Simulation summary

HSE06 (partly with r²SCAN force constants) + T-matrix and Boltzmann transport run on 4H-SiC (space group P63mc), interstitial Mn, 4H polytype, charge +1, no free-carrier scattering, 1e20 defects/cm³, averaged over directions (remark: the same calculation in r2SCAN missed its lab check on dopants that give free carriers; the defect's scattering is probably a little low) finished: κ_L (300 K, massless defect, IFC perturbation only) = 353 W/m·K